DFT results

LDA gives Se substituting for Br (site 1 of 3) in KTl4Br5 (Immm) (1 in 15) an energy of substitution of 2.6 eV.

rev-vdW-DF2 gives Ti incorporated on the In sublattice in delafossite silver indium oxide (R-3m, rhombohedral) (1 of 7 replaced) (remark: doubtful: it includes the strain energy of another functional's geometry) an energy of substitution of -3.8 eV.

r²SCAN predicts that Cd substituting for Sn in ScAgSn (P63mc) (1 in 12) has an energy of substitution of 1.2 eV.

PET-MAD-S 1.6 (machine-learned potential) gives Si substituting for Ge in SrCuPtGe2 (I-4m2) (1 in 10) an energy of substitution of -0.2 eV.

HSE06 predicts that Sb incorporated on the Sn sublattice (site 1 of 3) in PtSn3S4Se4 (P3m1, trigonal) (1 of 9 replaced) (remark: doubtful: it includes the strain energy of another functional's geometry) has an energy of substitution of 1.0 eV.

PBEsol predicts that Te incorporated on the Se sublattice (site 1 of 7) in a sheet of Ga6In2Se7S (1 of 14 replaced) has an energy of substitution of 0.6 eV.

PET-OMAD-S (machine-learned potential) predicts that Sb incorporated on the Pb sublattice (site 2 of 2) in Pb2NaRbAs2 (P3m1, trigonal) (1 of 8 replaced) has an energy of substitution of 0.2 eV.

r²SCAN+rVV10 predicts that Al incorporated on the Cr sublattice in CrBaS2 (P4/nmm, tetragonal) (1 of 8 replaced) has an energy of substitution of -0.3 eV.

PBEsol gives Nb incorporated on the Te sublattice (site 1 of 2) in AgYTe2O8 (I-4, tetragonal) (1 of 8 replaced) an energy of substitution of -5.7 eV.

HSE06 gives Mg incorporated on the Li sublattice in RhLiNa2H6 (Fm-3m, cubic) (1 of 4 replaced) (remark: doubtful: it includes the strain energy of another functional's geometry) an energy of substitution of 1.5 eV.

r²SCAN gives Sn incorporated on the Ti sublattice in Ruddlesden–Popper Ti2Sr3O7 (1 of 8 replaced) an energy of substitution of 5.1 eV.

r²SCAN+SOC gives Zn incorporated on the Si sublattice in nickel monosilicide (NiSi) (Pmmn, orthorhombic) (1 of 16 replaced) (remark: doubtful: it includes the strain energy of another functional's geometry) an energy of substitution of 0.2 eV.

LDA gives Ge incorporated on the In sublattice in wolframite-type indium orthovanadate (P2/c, monoclinic) (1 of 4 replaced) (remark: doubtful: it includes the strain energy of another functional's geometry) an energy of substitution of 0.9 eV.

HSE06 gives Al incorporated on the In sublattice (8-fold site) in In3Ir (P42/mnm, tetragonal) (1 of 24 replaced) an energy of substitution of -0.3 eV.

MACE-MPA-0 (machine-learned potential) predicts that Ga incorporated on the Pb sublattice in ZrRu2PbO6 (R3, rhombohedral) (1 of 4 replaced) has an energy of substitution of -1.0 eV.

BLYP gives Zn incorporated on the Ag sublattice in AlHg2AgS4 (I-42m, tetragonal) (1 of 5 replaced) an energy of substitution of -0.4 eV.

SevenNet-0 (machine-learned potential) gives Zr substituting for Gd in Gd4Sb3 (I-43d) (1 in 16) an energy of substitution of 1.0 eV.

LDA gives In substituting for Bi (site 1 of 2) in Ca8Bi5S (I-4) (1 in 10) an energy of substitution of 1.6 eV.

HSE06+D3(BJ) gives Se substituting for S (2-fold site) in SbAsS3 (Pnma) (1 in 24) an energy of substitution of 0.2 eV.

PET-OMAD-S+D3(BJ) (machine-learned potential) gives In incorporated on the Al sublattice in a sheet of AlAsSiS (1 of 12 replaced) an energy of substitution of 0.7 eV.

TM gives N substituting for C (next to 3 Hf and 3 W) in Hf2Nb2WC5 (R3m) (1 in 20) (remark: doubtful: it includes the strain energy of another functional's geometry) an energy of substitution of -1.2 eV.

r²SCAN gives Pb incorporated on the Sn sublattice in SnAu2Mg4 (R-3m, rhombohedral) (1 of 4 replaced) an energy of substitution of 0.1 eV.

HSE06 gives I incorporated on the Te sublattice (next to 3 Sb) in GeSb2Se2Te2 (Cm, monoclinic) (1 of 12 replaced) (remark: doubtful: it includes the strain energy of another functional's geometry) an energy of substitution of 0.6 eV.

PBEsol predicts that Ga incorporated on the Cd sublattice (site 1 of 3) in ZnHgCd3S5 (P1, triclinic) (1 of 9 replaced) has an energy of substitution of 0.5 eV.

PBEsol gives Lu incorporated on the Cd sublattice in chalcopyrite cadmium germanium diarsenide (1 of 8 replaced) an energy of substitution of -0.6 eV.

PET-MAD-S 1.6 (machine-learned potential) predicts that Ge substituting for Sb (next to 1 Ga and 3 In) in In2Ga6As5Sb3 (P3m1) (1 in 9) has an energy of substitution of 0.3 eV.

PBEsol gives Ga substituting for Cd (site 5 of 6) in Cd6SSe2Te3 (Cm) (1 in 18) (remark: doubtful) an energy of substitution of 0.8 eV.

PBEsol predicts that Hf incorporated on the Mo sublattice in Mo2WTaSe8 (P-6m2, hexagonal) (1 of 6 replaced) (remark: doubtful: it includes the strain energy of another functional's geometry) has an energy of substitution of -0.9 eV.

r²SCAN gives Pb substituting for Mn in L10 MnPd (P4/mmm) (1 in 16) an energy of substitution of 0.8 eV.

optB88-vdW gives Zn substituting for Cu in NaCuHf2Se5 (P21/m) (1 in 4) (remark: doubtful: it includes the strain energy of another functional's geometry) an energy of substitution of 0.2 eV.

PET-MAD-S 1.6 (machine-learned potential) predicts that Y incorporated on the Ba sublattice (9-fold site) in Al5Ba5P (P-6m2, hexagonal) (1 of 15 replaced) has an energy of substitution of 0.6 eV.

PBEsol gives Pt substituting for V in VIr3 (Pm-3m) (1 in 8) an energy of substitution of 2.5 eV.